First-principles data

Crystal & Symmetry & Theory & Result \\
\hline
RePd2PtO6 & Cmmm & PBEsol+DMFT & long-time d-shell moment in the paramagnet (maximum over sites) 0.840 Bohr magnetons; highest instantaneous on-site magnetic moment of the d electrons 1.320 Bohr magnetons; m*/m_band 2.456 \\
Li2CaI4 & C2/m & GW (G₀W₀@r²SCAN) & calculated band gap 6.50 eV \\